DFT results

[GGA-PBEsol] HgMgS2 (P3m1, #156), +0.75% uniaxial strain along [1-100] (remark: without LO-TO splitting): highest Γ-point phonon frequency = 350 cm^-1
[EAM (force field)] PdNiTi2 (P4mm, #99) (remark: doubtful: it relaxed to a cell whose proportions differ from the given one's by over 8%; without LO-TO splitting): highest Γ-point phonon frequency = 271 cm^-1